one-shot HSE06 on r2SCAN+rVV10 orbitals and geometries run on a free-standing (101) film of 6 cation layers cut from tetragonal (P42/nmc) HfO2, indexed on a 3.6 × 3.6 × 5.2 Å cell, 1×2 cell, bare, doped with 2 Al for Hf and 1 O vacancy per 89 Å² cell, dopants in the outermost cation layer (remark: not checked against measurements) finished: E_sol (α-Al2O3 and m-HfO2 references) = 0.071 eV per Al